Simulation summary

Within HSE06-D3(BJ)//r2SCAN+rVV10, the etch step (*N)3Si(NH2) + HF(g) + HF(g) → (*N)2SiF(NH2) + *NH + HF(g) (HF breaking the Si-N back bond, with a second HF as the proton's relay) on amorphous Si3N4 with 4.3 NH2 and 4.3 NH per nm² (at a site where one Si atom starts bonded to N at 1.73, N at 1.73, N at 1.79, N at 1.79 Å, 1.16 nm² cell) (remark: r2SCAN+rVV10 missed its lab check on barriers; a higher saddle may lie on the way; its edge-sharing tetrahedra may be unusually reactive; one patch of a glass that a learned potential made; one site of one small amorphous model; the saddle may be that of another motion; the surface is metastable, as it has a lower form) is found to have an activation barrier (from the adsorbed state) of 0.81 eV, a transition-state energy (relative to the separated reactants) of -0.86 eV, a reverse barrier (from the adsorbed products) of 1.77 eV and an overall barrier (largest rise from any state to a later one, desorption included) of 0.83 eV.

Within r2SCAN+rVV10, the etch step (*O)3SiF + HF(g) + iPrOH(g) → (*O)2SiF2 + *OH + CH3(CH(CH3)(OH))(g) (HF breaking the Si-O back bond, with iPrOH as the proton's relay) on (101)-oriented α-cristobalite SiO2 with 4.9 single surface silanol groups per square nanometer (1.63 nm² cell) (remark: this method missed its lab check on barriers; a higher saddle may lie on the way; a lower path may exist) is found to have an activation barrier (from the adsorbed state) of 1.39 eV, a transition-state energy (relative to the separated reactants) of -0.12 eV and a reverse barrier (from the adsorbed products) of 0.60 eV.

Within rev-vdW-DF2//r2SCAN+rVV10, the reaction GeH4(g) + H* → GeH3* + H2(g) (exchange with a surface group; the molecule's Ge atom gives one of its own H atoms to the leaving group, and takes the surface's) at a surface Si atom on H-covered Si(001)-2×1 (2.36 nm² cell) (remark: not checked against measurements) is found to have an activation barrier (from the adsorbed state) of 1.94 eV, a transition-state energy (relative to the separated reactants) of 1.74 eV, a reverse barrier (from the adsorbed products) of 2.12 eV and an overall barrier (largest rise from any state to a later one, desorption included) of 1.94 eV.

The reaction O-Hf(NEt2)3* + H2O → O-Hf(NEt2)2(OH)* + HNEt2 (co-reactant's ligand exchange; following O-H* + Hf(NEt2)4 → O-Hf(NEt2)3* + HNEt2; the grafted Hf is bonded to two O of the surface) on hydroxylated monoclinic HfO2(-111) surface with terminal and bridging OH densities of 2.3 and 2.3 nm⁻², respectively (1.31 nm² cell) was studied in ωB97M-V//r2SCAN+rVV10 (remark: r2SCAN+rVV10 missed its lab check on barriers; a higher saddle may lie on the way; the barrier may be largely the molecule's release from another site), where its activation barrier (from the adsorbed state) equals 1.83 eV, its transition-state energy (relative to the separated reactants) equals 0.52 eV and its reverse barrier (from the adsorbed products) equals 0.89 eV.

The etch step H(g) → H (on its neighbour Si), with the surface's Ge-Si parted (the first reaction of H• near the Ge-Si back bond of (*Si)2(*SiF)GeF) on Si0.5Ge0.5(100)(2×1) with one F per dimer atom (at a site where one Si atom starts bonded to Si at 2.35, Ge at 2.39, Ge at 2.40, Ge at 2.40 Å, 1.22 nm² cell) was studied in r2SCAN+rVV10 (remark: this method missed its lab check on barriers; another bond may react more easily; no saddle was found; one random arrangement of the alloy; semilocal DFT tends to lower or remove radicals' barriers), where its activation barrier (from the start of the path) equals 0.00 eV.

The etch step (*Ge)GeF3 + HCl(g) → *GeH + GeClF3(g) (HCl breaking the last Ge-Ge back bond; once the site has reacted with 2 HF) on (2×1) Ge(100) with one hydrogen atom chemisorbed on each atom of the surface dimers (1.28 nm² cell) was studied in HSE06-D3(BJ)//r2SCAN+rVV10 (remark: r2SCAN+rVV10 missed its lab check on barriers; other bonds change too), where its activation barrier (from the adsorbed state) equals 1.85 eV and its transition-state energy (relative to the separated reactants) equals 1.55 eV.